one Cu atom on free-standing pristine monolayer 1H-MoS2, at the transition state for passing through
functional: r2SCAN+rVV10
distance from the sheet's mid-plane: 0.00 Å
Bader charge of Cu: 0.32 e
Hirshfeld moment of Cu: 0.12 μB
net spin moment: 1 μB
shortest Cu-Mo distance: 2.21 Å
shortest Cu-S distance: 2.36 Å

the gas-phase dissociative electron attachment e⁻ + thd → (CH3)3CCCHC(O)C(CH3)3 + O⁻, parent molecule: the neutral radical of the 2,2,6,6-tetramethyl-3,5-heptanedionato ligand
functional: PBE0-D3(BJ)//ωB97X-D3(BJ)
remark: not checked against measurements
thermochemical threshold energy at 0 K: 3.95 eV

B1-MgO/B1-BeO (111) superlattice, 2 and 1 cation planes in turn, stress-free, space group Pc, pseudocubic axes a ≤ b ≤ c
functional: PBEsol on r2SCAN+rVV10 geometries
remark: not checked against measurements; the rock-salt cell is probably only metastable; the rock-salt cell is far from its ideal form; functionals give different space groups
mean Born effective charge of Mg along a: 1.99 e
mean Born effective charge of Mg along b: 1.99 e
mean Born effective charge of Mg along c: 2.00 e
mean Born effective charge of Be along a: 1.68 e
mean Born effective charge of Be along b: 1.68 e
mean Born effective charge of Be along c: 1.90 e

anatase TiO₂ with 1 Ti replaced by Sn in a supercell of 8 formula units, (001) epilayer, biaxial strain -2%, SG P-42m, parent anatase axes, a ≤ b
functional: DFT-PBEsol
remark: not checked against measurements
lattice constant a: 3.711 Å
lattice constant b: 3.711 Å
lattice constant c: 10.056 Å
volume per formula unit: 34.63 Å³

amorphous InGaZnO4, O atom (bonded to 2 In and 2 Zn; 3.55 Å from the defect) at interstitial H (charge -1; as a hydroxyl; nearest metals Ga at 2.2 Å, Ga at 2.5 Å, Ga at 2.7 Å, Zn at 2.8 Å and In at 3.0 Å)
functional: DFT-r2SCAN
remark: such values missed their lab check; a learned potential made the glass; metals trap two of the electrons, and in HSE06 such forms are almost never as stable as charge +1; includes a lasting rearrangement of the glass
quadrupole coupling C_Q of ¹⁷O: 1.60 MHz
field-gradient asymmetry η: 0.19

C(CHCH₂)CHCHCHCHCH ring adsorbed on Ru(10-15)
functional: rev-vdW-DF2
shortest bond from adsorbate C to surface Ru: 2.10 Å
longest C-C bond length within the adsorbate: 1.46 Å

a free-standing (100) film of 8 cation layers cut from tetragonal (P42/nmc) Hf0.5Zr0.5O2, indexed on a 3.6 × 3.6 × 5.2 Å cell, Hf and Zr in alternate planes, with 3 × (O replaced by 2 F) on each face per 37 Å² cell
functional: one-shot HSE06 on r2SCAN+rVV10 orbitals and geometries
remark: not checked against measurements; it may have no barrier to the lower form; only metastable
surface energy (mean of both faces, relative to the crystal and free HF and H2O at 0 K): -0.80 J/m²
energy relative to the bulk monoclinic (P21/c) phase and free HF and H2O at 0 K: -104.5 meV per cation

a regular Si-Si bond near the interface of Si4O5N2 on Si(001), 1.0 Å into the Si from interface 1, total charge 0, reaction: Si-Si + H2O → Si-OH + H-Si
functional: DFT-r2SCAN
remark: one path at one site in one model; not checked against measurements
energy of the initial state relative to the neutral site alone and H2O in the gas: -0.42 eV
energy of the transition state relative to the neutral site alone and H2O in the gas: 1.65 eV
energy of the final state relative to the neutral site alone and H2O in the gas: -0.19 eV

dissociative ionization of gas-phase GaH₂(NiPr₂) by electron impact to give GaH(NiPr₂)⁺ + H + 2e⁻
functional: PBE0-D3(BJ)//ωB97X-D3(BJ)
remark: not checked against measurements
thermochemical threshold energy at 0 K: 9.17 eV

organosilicate glass (SiCOH) with one methyl group to each Si (modelled as Si22C22O33H66), one HF molecule, at one cell's lowest site, centred 2.32 Å from the nearest atom of the undisturbed glass, closest contacts H to O 1.62 Å and F to H 2.47 Å
functional: r2SCAN+rVV10
remark: not checked against measurements; the glass is a bond-switching model
solution energy (from the free gas, negative if bound): -0.57 eV
zero-point correction to the solution energy: 0.07 eV

surface reaction Al(CH₃)₃F(ads) + MoF₄(ads) → Al(CH₃)₂F(ads) + Mo(CH₃)F₄(ads) on Mo(110)
functional: harmonic transition-state theory on rev-vdW-DF2
remark: this method missed its lab check on barriers
log10 of the forward rate constant in s⁻¹ (200 °C, per site at unit coverages): 1.4
log10 of the forward rate constant in s⁻¹ (300 °C, per site at unit coverages): 3.3
log10 of the forward rate constant in s⁻¹ (400 °C, per site at unit coverages): 4.7

single He atom interacting with a perfect free-standing monolayer of 1H-WSe₂, physisorbed configuration
functional: HSE06-D3(BJ) on r2SCAN+rVV10 geometries
theoretical gap between the filled and empty levels at Γ (in a periodic sheet of 81 atoms): 2.03 eV

D513 Ni2Al3(11-20) / 7 atomic planes of Ta-terminated rock-salt TaN(111) / D513 Ni2Al3(11-20) junction, lowest layer listed first, matched at 4:16:4 surface cells, strain within 2.1%, close-packed rows parallel
functional: RPBE
remark: the same calculation in r2SCAN missed its lab check; an idealized interface
work of adhesion (between the TaN and the upper Ni2Al3): 3.40 J/m²

OH-terminated α-cristobalite SiO₂(101) with 4.9 single Si-OH groups per nm², band of the bend of CH bonded to two C and Hf (mixed with the bend of OH bonded to Si; the 5th highest in wavenumber of 6 such; 3 modes per cell) at the reacting site after the step O-Hf(C5H5)(NMe2)2* → O-HfH(C5H5)(NMe2)* + MeN=CH2 (earlier: HfCp(NMe2)3 binds at O-H and loses NMe2 as HNMe2), 1.6 nm² supercell
functional: DFT-PBEsol
remark: such values missed their lab check in r2SCAN+rVV10; the product may have lower forms
harmonic wavenumber (intensity-weighted mean): 898 cm-1

YCuPb in P63mc, r2SCAN structure
functional: r2SCAN + SOC
ballistic conductance per area (across the (0001) plane): 0.0615 ×10¹⁵ S/m²
ballistic conductance per area (across the (10-10) plane): 0.101 ×10¹⁵ S/m²
ballistic conductance per area (across the (11-20) plane): 0.104 ×10¹⁵ S/m²
ballistic conductance per area (across the (10-11) plane): 0.0950 ×10¹⁵ S/m²

HNMe2 adsorbed on β-Si3N4(0001) with 6.0 NH2 and 6.0 NH per nm², coverage 0.67 per nm², intact
functional: rev-vdW-DF2//r2SCAN+rVV10
remark: not checked against measurements
adsorption energy (negative if bound): -0.35 eV

tetragonal HfO₂ (P42/nmc) with cation sites 6.25% occupied by Al and O sites 1.56% vacant for compensation and 3.12% vacant uncompensated, fully relaxed, single Hf₃₀Al₂O₆₁ SQS
functional: DFT-HSE06
remark: not checked against measurements; the tetragonal cell is distorted, and is tetragonal only on average
theoretical band gap (counting any defect levels): 2.50 eV

clean Pt(111) compared with amorphous SiO₂ with an OH density of 4.1 nm⁻², initial uptake of tricarbonyl(trimethylenemethane)ruthenium after the inhibitor acetylacetone (enol) (100 Pa; a full layer wherever it stays), precursor supplied at 10 Pa
functional: transition-state theory on rev-vdW-DF2//r2SCAN+rVV10 (no better than guessing on published processes)
remark: this method missed its lab check on sticking probabilities; first steps on ideal surfaces, not a film's selectivity; one patch of a glass that a learned potential made; the limits are for a further step that takes 1 s or no time; the reference surface relaxed to a lower form; the slab has a lower form; this approach missed its lab check on selectivity; uptake on Pt(111) may be too high
lower limit of log10 of the uptake rate on Pt(111) over that on SiO2 (250 °C): -10.6
lower limit of log10 of the uptake rate on Pt(111) over that on SiO2 (350 °C): -8.9
upper limit of log10 of the uptake rate on Pt(111) over that on SiO2 (250 °C): -8.2
upper limit of log10 of the uptake rate on Pt(111) over that on SiO2 (350 °C): -4.9

the gas-phase reaction Ti(NH2)(OMe)3 → Ti(NH2)(OMe)2 + OMe
functional: PBE0-D3(BJ)
Ti-O distance to the leaving ligand in the reactant: 1.791 Å
total Wiberg-Mayer bond order to the leaving ligand: 0.97
relaxed force constant of the bond that breaks: 360 N/m
Bader charge on the leaving ligand in the reactant: -0.58 e
electronic dissociation energy to unrelaxed fragments: 452 kJ/mol

reaction 2 Ru(acac)3(g) + 15 H2(g) + 3 SiH4(g) → Ru2Si3(s) + 15 C2H4(g) + 12 H2O(g), acac: acetylacetonate
functional: rev-vdW-DF2
remark: this method missed its lab check, putting depositions too far uphill
electronic reaction energy: -2.41 eV
reaction free energy with each gas at 1 bar (200 °C): -7.42 eV
reaction free energy with each gas at 1 bar (300 °C): -8.94 eV
reaction free energy with each gas at 1 bar (400 °C): -10.38 eV

asymmetric 42° grain boundary (1 0 0)/(3 2 0) in δ-Ni2Si
functional: LAK + Landauer transport
remark: the same calculation in r2SCAN missed its lab check on pure metals' clean boundaries; may depend on the cell's size; a form of nearly equal energy has another resistance
specific resistance: 1.99 fΩ m²
mean electron reflection probability (incident from the (1 0 0) grain): 56.9 %
mean electron reflection probability (incident from the (3 2 0) grain): 56.6 %
Landauer conductance per area: 0.2850 ×10¹⁵ S/m²

pristine C54-TiSi₂(001), bis(cyclopentadienyl)dimethylhafnium adsorbed, 1.57 nm² surface unit cell
functional: transition-state theory on rev-vdW-DF2//r2SCAN+rVV10
remark: not checked against measurements; a lower, reacted state exists; the slab has a lower form
Arrhenius activation energy of molecular desorption (250 °C): 1.27 eV
log10 of the rate constant of molecular desorption in s⁻¹ (150 °C): 2.7
log10 of the rate constant of molecular desorption in s⁻¹ (250 °C): 5.6
log10 of the rate constant of molecular desorption in s⁻¹ (350 °C): 7.5
log10 of the rate constant of molecular desorption in s⁻¹ (450 °C): 8.9

Si(100)-(2×1), with one H on each dimer atom, reaction Si-H* + hexyne → Si-(hexyne·H)* (hexyne = 3-hexyne), 1.18 nm² cell, gas at 10 Pa
functional: transition-state theory on optB88-vdW//r2SCAN+rVV10
remark: r2SCAN+rVV10 missed its lab check on sticking probabilities; a higher saddle may lie on the way; an unconfirmed saddle
Arrhenius activation energy of the reaction from the adsorbed state (250 °C): 1.12 eV
log10 of the rate constant of the reaction from the adsorbed state in s⁻¹ (250 °C): 0.5
log10 of the reverse rate constant in s⁻¹ (250 °C): -12.0
log10 of the reaction probability per collision (250 °C): -11.8

polar o-ZrO₂ with 6.25% of the cations replaced by Ti, (111) film, biaxial strain ε = 0%, one Zr₃₀Ti₂O₆₄ quasirandom cell, lowest-lying unconstrained +P to −P path found, 32 f.u.
functional: DFT-r2SCAN
remark: not checked against measurements
switching barrier: 27.2 meV per formula unit